* vanadium on Mo's site beside O on S's site in free-standing monolayer 2H-MoS2: hybrid DFT (HSE06) (remark: such sites, shapes and spins missed their lab check) minimum O–V distance for defect charge -1 1.97 Å, net Bader charge of O in the -1 charge state -1.10 e